First-principles data

2-atom Fe nanocluster on a single-layer 1T-HfS2 nanosheet, adsorbed without reacting with the surface / HSE06+D3(BJ)//r2SCAN+rVV10 (remark: the same calculation in r2SCAN+rVV10 missed its lab check; rests on an intact structure that is metastable against reacting with the surface) / E(heaped or upright) − E(flat-lying) 0.75 eV
cluster of 4 Sb atoms on bare CoSi2(111) ending in Si-Co-Si, adsorbed without reacting with the surface / r2SCAN+rVV10 (remark: this method missed its lab check) / E(heaped or upright) − E(flat-lying) 1.43 eV
cluster of 5 Sb atoms on Rh(111), adsorbed without reacting with the surface / r2SCAN+rVV10 (remark: this method missed its lab check; the program warned about an electronic state; the slab's magnetism may be an artefact) / E(heaped or upright) − E(flat-lying) 3.24 eV
palladium cluster (n = 6) on a monolayer MoSe2 support, adsorbed without reacting with the surface / HSE06+D3(BJ)//r2SCAN+rVV10 (remark: the same calculation in r2SCAN+rVV10 missed its lab check) / E(heaped or upright) − E(flat-lying) 0.08 eV
supported Nb cluster (3 atoms) on clean TiO2(110) in the rutile structure, adsorbed without reacting with the surface / r2SCAN+rVV10 (remark: this method missed its lab check; rests on an intact structure that is metastable against reacting with the surface; depends on the slab's thickness) / E(heaped or upright) − E(flat-lying) 1.48 eV
Mg_6 cluster on the bare buckled-dimer Ge(100) surface in its p(2×2) cell, adsorbed without reacting with the surface / HSE06+D3(BJ)//r2SCAN+rVV10 (remark: the same calculation in r2SCAN+rVV10 missed its lab check; an atom lies within the surface; may include a change of the surface itself; a larger cell may hold a lower, longer shape; rests on an intact structure that is metastable against reacting with the surface; the flat form isn't level) / E(heaped or upright) − E(flat-lying) 0.79 eV
Bi_3 cluster on the bare buckled-dimer Si(100) surface in its p(2×2) cell, adsorbed without reacting with the surface / DFT-PBEsol (remark: the same calculation in r2SCAN+rVV10 missed its lab check) / E(heaped or upright) − E(flat-lying) 1.16 eV
3-atom Re nanocluster on a single-layer 1T-PtSe2 nanosheet, adsorbed without reacting with the surface / DFT-PBEsol (remark: the same calculation in r2SCAN+rVV10 missed its lab check; rests on an intact structure that is metastable against reacting with the surface; the flat form isn't level) / E(heaped or upright) − E(flat-lying) -0.96 eV
cluster of 5 Bi atoms on the bare MgO(100) surface, adsorbed without reacting with the surface / rev-vdW-DF2 (remark: the same calculation in r2SCAN+rVV10 missed its lab check; the flat form isn't level) / E(heaped or upright) − E(flat-lying) -0.65 eV
Fe2 cluster on defective freestanding 1L-MoS2, with 1 of every 16 top-face S atoms missing, adsorbed without reacting with the surface / r2SCAN+rVV10 (remark: this method missed its lab check; only one of the forms has an atom in the vacancy; its magnetic state differs between methods) / E(heaped or upright) − E(flat-lying) 2.16 eV
cluster of 4 Ti atoms on the bare RuAl(110) surface, adsorbed without reacting with the surface / DFT-PBEsol (remark: the same calculation in r2SCAN+rVV10 missed its lab check) / E(heaped or upright) − E(flat-lying) 3.23 eV
a 4-atom Bi cluster on bare TiC(100), unreacted with the surface / RPBE (remark: the same calculation in r2SCAN+rVV10 missed its lab check) / E(heaped or upright) − E(flat-lying) 0.83 eV
cluster of 3 Re atoms on the bare AlN(10-10) surface, adsorbed without reacting with the surface / rev-vdW-DF2 (remark: the same calculation in r2SCAN+rVV10 missed its lab check) / E(heaped or upright) − E(flat-lying) 0.52 eV
cluster of 2 Zn atoms on the bare RuO2(110) surface, adsorbed without reacting with the surface / RPBE (remark: the same calculation in r2SCAN+rVV10 missed its lab check; the slab's magnetism may be an artefact) / E(heaped or upright) − E(flat-lying) 1.31 eV
supported Sn_3 cluster on the θ-TaN(0001) surface with a complete NH layer in the next N positions, adsorbed without reacting with the surface / r2SCAN+rVV10 (remark: this method missed its lab check; the program warned about an electronic state; the slab's magnetism may be an artefact; an idealized termination) / E(heaped or upright) − E(flat-lying) 0.24 eV
2-atom iron cluster supported on β-Si3N4(10-10) bearing 4.5 NH2 and 4.5 NH per square nanometre, adsorbed without reacting with the surface / rev-vdW-DF2 (remark: the same calculation in r2SCAN+rVV10 missed its lab check; may include a change of the surface itself; an atom lies within the surface; the flat form isn't level) / E(heaped or upright) − E(flat-lying) 0.06 eV
4-atom Sn cluster on bare W-terminated WC(0001), adsorbed without reacting with the surface / r2SCAN+rVV10 (remark: this method missed its lab check; a larger cell may hold a lower, longer shape) / E(heaped or upright) − E(flat-lying) 1.63 eV
Pd_n cluster (n = 6) on a clean wurtzite ZnO(10-10) slab, adsorbed without reacting with the surface / rev-vdW-DF2 (remark: the same calculation in r2SCAN+rVV10 missed its lab check) / E(heaped or upright) − E(flat-lying) -0.26 eV
a 5-atom Bi cluster on bare GaAs(110), unreacted with the surface / rev-vdW-DF2 (remark: the same calculation in r2SCAN+rVV10 missed its lab check; the flat form isn't level) / E(heaped or upright) − E(flat-lying) -0.17 eV
a 4-atom Nb cluster on α-cristobalite SiO2(101) with 4.9 F per nm², unreacted with the surface / r2SCAN+rVV10 (remark: this method missed its lab check; rests on an intact structure that is metastable against reacting with the surface) / E(heaped or upright) − E(flat-lying) -0.12 eV
cluster of 5 Re atoms on the bare NiAl(110) surface, adsorbed without reacting with the surface / RPBE (remark: the same calculation in r2SCAN+rVV10 missed its lab check) / E(heaped or upright) − E(flat-lying) -0.42 eV
Rh_4 supported on adsorbate-free hexagonal-phase La2O3(0001), adsorbed without reacting with the surface / rev-vdW-DF2 (remark: the same calculation in r2SCAN+rVV10 missed its lab check) / E(heaped or upright) − E(flat-lying) -0.80 eV
cluster of 6 Mn atoms on Cu(100), adsorbed without reacting with the surface / r2SCAN+rVV10 (remark: this method missed its lab check; a larger cell may hold a lower, longer shape) / E(heaped or upright) − E(flat-lying) 0.91 eV
Zn_6 on 2D hexagonal BN (monolayer), adsorbed without reacting with the surface / HSE06+D3(BJ)//r2SCAN+rVV10 (remark: the same calculation in r2SCAN+rVV10 missed its lab check; a larger cell may hold a lower, longer shape) / E(heaped or upright) − E(flat-lying) -0.16 eV